Calculated properties

compound; symmetry; system; method; remark; result
rutile TiO2; P4_2/mnm, no. 136; substitutional Ru on the Ti site (Ru_Ti), charge +1, spin 3/2, about D2h symmetry, nucleus: Ti with 6 O at 1.90 to 2.00 Å, 3.01 Å from the atom with the most spin, mean of 2 alike; PBEsol on HSE06 geometries; -; site spin magnetisation (Voronoi-cell integration) 0.012 electrons
wurtzite AlN; P6_3mc, no. 186; N vacancy defect adjacent to substitutional Si on the Al site (Vac_N–Si_Al), charge -1, spin 1/2, about Cs symmetry, nucleus: Al with 3 N at 1.93 to 1.95 Å, 2.71 Å from the atom with the most spin, mean of 2 alike; r2SCAN on HSE06 geometries; -; site spin magnetisation (Voronoi-cell integration) 0.163 electrons
monoclinic HfO2; P21/c; C on O's site next to Y on Hf's site, charge +2, spin 1/2, on the O site with 3 Hf at a mean 2.08 Å, about C1 symmetry, nucleus: Y with 6 O at 2.14 to 2.29 Å and 1 C at 2.66 Å, part of the defect, 2.66 Å from the atom with the most spin; DD-PBE0 on HSE06 geometries; -; site spin magnetisation (Voronoi-cell integration) 0.000 electrons
4H-SiC; -; native C interstitial adjacent to substitutional vanadium on the Si site, 4H polytype, charge +1, spin 1, on the quasi-cubic site of Si, about C3v symmetry, nucleus: V with 5 C at 1.75 to 2.24 Å and 3 Si at 2.58 Å, part of the defect and with the most spin; HSE06; the ground state is unsure; "site spin magnetisation (Voronoi-cell integration) 0.984 electrons; PAW-sphere s spin population of the atom 0.006 electrons; PAW-sphere p spin population of the atom 0.007 electrons; d contribution to the site's PAW-sphere spin magnetisation 0.994 electrons"
ordered Hf0.5Zr0.5O2; Pc, no. 7; substitutional Y on the Zr site adjacent to substitutional F on the O site (Y_Zr–F_O), polar orthorhombic phase, Hf and Zr in alternate (001) planes, charge -1, spin 1/2, on the O site with 1 Hf and 2 Zr at a mean 2.11 Å, about C1 symmetry, nucleus: Zr with 7 O at 2.07 to 2.22 Å, 3.33 Å from the atom with the most spin; DD-PBE0 on HSE06 geometries; this charge is never the stable one; site spin magnetisation (Voronoi-cell integration) 0.096 electrons
monoclinic ZrO2; -; interstitial H adjacent to substitutional Y on the Zr site (H_i–Y_Zr), charge -1, spin 1/2, about C1 symmetry, nucleus: Zr with 7 O at 2.03 to 2.29 Å, 3.32 Å from the atom with the most spin; PBEsol on HSE06 geometries; this charge is never the stable one; site spin magnetisation (Voronoi-cell integration) 0.052 electrons
diamond cubic Si; -; substitutional Te dopant adjacent to a substitutional Au dopant (Te_Si–Au_Si), charge 0, spin 1/2, about Cs symmetry, nucleus: Si with 4 Si at 2.36 to 2.37 Å, 5.9 Å from the atom with the most spin, mean of 2 alike; HSE06; -; "site spin magnetisation (Voronoi-cell integration) 0.035 electrons; PAW-sphere s spin population of the atom 0.003 electrons; PAW-sphere p spin population of the atom 0.013 electrons; d contribution to the site's PAW-sphere spin magnetisation 0.001 electrons"
α-quartz SiO2; P3221; Hf on Si's site next to Zr on Si's site, charge -1, spin 1/2, about C1 symmetry, nucleus: Hf with 4 O at 1.92 to 1.95 Å, part of the defect, 3.06 Å from the atom with the most spin; HSE06; a lower, rearranged state exists; "site spin magnetisation (Voronoi-cell integration) 0.217 electrons; PAW-sphere s spin population of the atom 0.004 electrons; PAW-sphere p spin population of the atom 0.009 electrons; d contribution to the site's PAW-sphere spin magnetisation 0.098 electrons"
zinc-blende GaAs; F-43m; Ga on As's site next to Ga on As's site, charge +1, spin 1/2, about Cs symmetry, nucleus: Ga with 4 As at 2.44 to 2.45 Å, 5.72 Å from the atom with the most spin, mean of 2 alike; r2SCAN on HSE06 geometries; the ground state is unsure; site spin magnetisation (Voronoi-cell integration) 0.021 electrons
zincblende InP; F-43m, no. 216; substitutional Pt on the In site (Pt_In), charge +1, spin 1, about Cs symmetry, nucleus: In with 4 P at 2.55 to 2.61 Å, 4.17 Å from the atom with the most spin; HSE06; the ground state is unsure; "site spin magnetisation (Voronoi-cell integration) 0.025 electrons; PAW-sphere s spin population of the atom 0.005 electrons; PAW-sphere p spin population of the atom 0.020 electrons; d contribution to the site's PAW-sphere spin magnetisation 0.005 electrons"
zincblende Si0.5Ge0.5; -; interstitial O adjacent to substitutional P on the Ge site (O_i–P_Ge), an ordered alloy, charge 0, spin 1/2, about Cs symmetry, nucleus: P with 1 O at 1.59 Å and 3 Si at 2.31 to 2.32 Å, part of the defect and with the most spin; PBEsol on HSE06 geometries; "this charge is never the stable one; probably depends on the cell's size; sensitive to the k-mesh"; site spin magnetisation (Voronoi-cell integration) 0.080 electrons
β-Ga2O3; C2/m; Be on Ga's site next to C on O's site, charge 0, spin 1/2, on the Ga site with 4 O at a mean 1.84 Å and the O site with 3 Ga at a mean 1.87 Å, about C1 symmetry, nucleus: C with 1 O at 1.47 Å and 2 Ga at 1.96 to 1.99 Å, part of the defect and with the most spin; r2SCAN on HSE06 geometries; this charge is never the stable one; site spin magnetisation (Voronoi-cell integration) 0.720 electrons
beta-Si3N4; P6_3/m, no. 176; substitutional Ir on the Si site (Ir_Si), charge 0, spin 1/2, about Cs symmetry, nucleus: Ir with 5 N at 1.86 to 2.49 Å, part of the defect and with the most spin; HSE06; -; "site spin magnetisation (Voronoi-cell integration) 0.571 electrons; PAW-sphere s spin population of the atom 0.034 electrons; PAW-sphere p spin population of the atom 0.021 electrons; d contribution to the site's PAW-sphere spin magnetisation 0.490 electrons; f-electron spin density integrated over the atomic PAW sphere 0.001 electrons"
hafnon (HfSiO4); -; substitutional P on the Si site adjacent to substitutional P on the Si site (P_Si–P_Si), charge +1, spin 1/2, about C1 symmetry, nucleus: Si with 4 O at 1.62 to 1.63 Å, 5.51 Å from the atom with the most spin; r2SCAN on HSE06 geometries; this charge is never the stable one; site spin magnetisation (Voronoi-cell integration) 0.001 electrons
hexagonal La2O3; -; La vacancy defect adjacent to substitutional Hf on the La site (Vac_La–Hf_La), charge -3, spin 1/2, about C1 symmetry, nucleus: La with 7 O at 2.32 to 2.76 Å, 6.77 Å from the atom with the most spin; r2SCAN on HSE06 geometries; "not fully relaxed; probably depends on the cell's size"; site spin magnetisation (Voronoi-cell integration) 0.007 electrons
zincblende GaP; F-43m, no. 216; P vacancy defect adjacent to substitutional Te on the P site (Vac_P–Te_P), charge +1, spin 1/2, about C1 symmetry, nucleus: P with 4 Ga at 2.35 to 2.38 Å, 2.38 Å from the atom with the most spin; DD-PBE0 on HSE06 geometries; this charge is never the stable one; site spin magnetisation (Voronoi-cell integration) 0.051 electrons
diamond-cubic Ge; -; substitutional Pt dopant (Pt_Ge), at the measured lattice, charge -1, spin 1/2, about Cs symmetry, nucleus: Ge with 4 Ge at 2.45 to 2.49 Å, 3.85 Å from the atom with the most spin, mean of 2 alike; HSE06; sensitive to the k-mesh; "site spin magnetisation (Voronoi-cell integration) 0.018 electrons; PAW-sphere s spin population of the atom 0.003 electrons; PAW-sphere p spin population of the atom 0.009 electrons"
rutile SnO2; P42/mnm; Ca on Sn's site, charge 0, spin 1, about C2v symmetry, nucleus: Sn with 6 O at 2.00 to 2.13 Å, 2.13 Å from the atom with the most spin, mean of 2 alike; HSE06; -; "site spin magnetisation (Voronoi-cell integration) -0.006 electrons; PAW-sphere s spin population of the atom -0.004 electrons; PAW-sphere p spin population of the atom -0.007 electrons; d contribution to the site's PAW-sphere spin magnetisation -0.002 electrons; f-electron spin density integrated over the atomic PAW sphere 0.001 electrons"